Computed values

Co₂RhSe₄ (No. 74) by r²SCAN+rVV10 → mass per unit volume 6.90 g/cc, decomposition energy (negative if stable) 5 meV/atom, E_coh 4.20 eV per atom
potassium cyanate (KOCN) (No. 46) by r2SCAN meta-GGA → mass per unit volume 2.11 g/cc, E_coh 5.11 eV per atom